Calculated properties

ScTe5 (Cmcm, No. 63) | r2SCAN+rVV10 | depth of a free layer's highest filled level below the vacuum's: 5.29 eV | step in the vacuum level across a free layer: 0.00 eV | calculated excess of a free layer's band gap over the crystal's: 0.00 eV | net moment of a free layer: 0 μB per nm²